Simulation summary

Compound, Space group, System, Functional, Remark, Formation energy per atom [eV atom⁻¹]
cubic Hf4C, Pm-3m, -, vdW-DF-cx, doubtful: it includes the strain energy of another functional's geometry, -0.28
CaCuAuSn2, P2/m, 1 + 1 superlattice, r²SCAN, -, -0.42